Computed values

ZnSnO3 (C2/m), (100) surface, 6.3 Å film
functional: HSE06@PBE
calculated E_gap: 2.22 eV
measured: ZnSnO3 (phase not stated): band gap = 3.5 eV (1e+20 carriers per cm³)

Ga3As2Bi (I-4m2), (100) surface, 4.2 Å film
functional: DFT-LDA
calculated E_gap: 0.51 eV

SnO2, (100) film, about 7 Å thick, with Se for the outermost O
functional: DFT-LDA
calculated E_gap: 0.00 eV

tetragonal ZnSe (P42/mnm)
functional: HSE06@PBE
calculated E_gap: 2.23 eV
measured: ZnSe (F-43m): band gap = 2.8 eV (0 K)

tetragonal ordered Sn0.5Ge0.5O2 (P-421m), (001) facet, 18.3 Å film
functional: DFT (PBEsol)
remark: doubtful: the gap is so narrow that the bands may be crossed or inverted
calculated E_gap: 0.09 eV

HgTe, film, in (110) orientation,, about 7 Å thick, with S for the outermost Te
functional: HSE06@PBE
calculated E_gap: 0.74 eV

BP, film, in (110) orientation,, about 11 Å thick, with As for the outermost P
functional: PBE0@PBE
calculated E_gap: 1.79 eV

PbSnBr4, two-dimensional structure
functional: DFT (PBEsol)
calculated E_gap: 2.10 eV

monoclinic TaWS4 (Cm), two-dimensional structure, 3 layers
functional: r2SCAN+rVV10
calculated E_gap: 0.00 eV

cubic AlAs
functional: DFT (r2SCAN)
calculated E_gap: 1.86 eV
measured: band gap = 2.16 eV (approximate)

SiO2, film, in (0001) orientation,, about 7 Å thick, with Se for the outermost O
functional: HSE06@PBE
calculated E_gap: 3.53 eV

monoclinic ScGaYAlN4 (Pm)
functional: HSEsol
calculated E_gap: 2.93 eV